Q: What does a mean-field microkinetic model on r²SCAN+rVV10//rev-vdW-DF2 (worse than guessing on published processes) give for thermal ALD of NiSi with consecutive NiCl2, SiHCl3 and H2 exposures on Ni/Si-terminated NiSi(010), axis setting b < a < c (doses: 10 Pa for 2 s then 100 Pa for 10 s then 100 Pa for 10 s, with 5 s purges) (remark: this model missed its lab check; growth may be false or begin too cold, as the functionals may put it too far downhill; growth from the precursor alone may be false; saturation is unsure, as dense layers rebuild the surface; self-limited growth, off the film's composition)?
A: The net per-cycle Ni growth at 100 °C is 5.8 atoms/nm² and the net per-cycle Si growth at 100 °C is 0.030 atoms/nm².